Computed values

compound	space group	functional	formation energy relative to the convex hull [meV per atom]	cohesive energy Ec [eV per atom]	theoretical density [g/cc]
triclinic C12H22B12Cl12N4	P-1	r2SCAN+rVV10	157	4.56	1.66